First-principles data

DFT-HSE06 gives LaRhGe in P4/nmm, #129 an average DOS within approximately ±0.2 eV of the Fermi level of 0.142 states/eV per atom, a Hill shear modulus of 43.40 GPa, an E_VRH of 104.8 GPa, a C11 of 162.0 GPa, a C12 of 58.94 GPa and a C13 of 37.35 GPa.
PET-OMAD-S+D3(BJ) (machine-learned potential) gives AlSCl in P3m1, #156 (+1.5% uniaxial strain parallel to [1-100]) (remark: without LO-TO splitting) a highest optical phonon frequency at Γ of 570 1/cm.
DFT-HSE06 gives ordered Mg0.25Cd0.75O in P-43m, #215 (-1.5% uniaxial strain parallel to [110]) a volume per atom of 15.0 A^3/atom.
OFR2 predicts that Zr3NbTi4Ge4 in Amm2 has an average DOS within approximately ±0.4 eV of the Fermi level of 0.863 states/eV per atom.
DFT-HSE06 gives NiPdIn4 in P4/mmm, #123 (remark: doubtful: it includes the strain energy of another functional's geometry) an E_form of -0.37 eV per atom.
rSCAN gives Ga4B2As3Sb3 in P3m1, #156 (ε_biax = +1% in the (0001) plane) a strain energy per atom of 2.053 meV/atom and a mean in-plane stress (negative in compression) of 1.448 GPa.
DFT-r2SCAN gives Pb2Sb2O4BrCl in Amm2 (+0.8% uniaxial strain along [001]) a volume per atom of 19.7 A^3/atom.
DFT-r2SCAN gives CuHg2AlS4 in I-4, #82 an incompressibility of 71 GPa.